DFT results

Au₂Rh₂NbTi₂(001) surface (#139) by r2SCAN → electron work function 4.30 eV
Ca2GeO4 (Pnma), (010) surface by r2SCAN → surface formation energy 1.13 J m-2
Sr2MoH6 (R-3m) by HSE06 → formation energy -0.39 eV atom⁻¹
Na5Ca7Co4N12 (Pm) by r2SCAN → bulk modulus 65 GPa